Calculated properties

crystal & space group & case & method & remark & result \\
\hline
BeS & P-3m1 & -3% biaxial strain in the (0001) plane, other dimensions held & PBEsol+D3(BJ) & - & energy relative to the unstrained structure 20.09 meV/atom; average in-plane stress (σ$_{xx}$ + σ$_{yy}$)/2 (tensile > 0) -7.731 GPa \\
NbOsAs & F$\bar{4}$3m, No. 216 & - & PET-OMat-S (machine-learned potential) & - & wavenumber of the lowest-lying optical phonon at the Brillouin zone centre (negative if imaginary) 181.7 cm^-1; average lattice thermal conductivity at 300 K 21.92 W m-1 K-1; average κ$_L$ at 300 K (isotopically pure) 22.12 W m-1 K-1 \\
bromine pentafluoride (BrF$_5$) & Cmc2$_1$, No. 36 & - & HSE06+D3(BJ) & without LO-TO splitting & maximum zone-center phonon frequency (no LO-TO splitting) 713 cm^-1 \\
MgTiNi$_2$ & Fm$\bar{3}$m, No. 225 & - & HSE06 & - & wavenumber of the lowest-lying optical phonon at the Brillouin zone centre (negative if imaginary) 128.3 cm^-1 \\